Computed values

tetragonal RbFe2Bi2 (I4/mmm, #139), spin-polarized, FM by DFT (r2SCAN) (remark: doubtful: it includes the strain energy of another functional's geometry) -> formation energy from the elements 0.09 eV per atom
hexagonal diamond Si (P63/mmc, #194) by DFT-PBEsol -> ρ 2.325 g cm⁻³, average distance from each atom to its closest neighbor 2.349 angstrom, a-axis lattice constant 3.827 angstrom, c-axis length 6.326 angstrom, average distance from the Si site to its 4 nearest neighbors 2.353 angstrom [measured: a = 3.8, c = 6.28 Å (δ-Si, α-La type, decompressed from β-Si); Si (Fd-3m): density = 2.3 g/cm³ (298 K, rounded value)]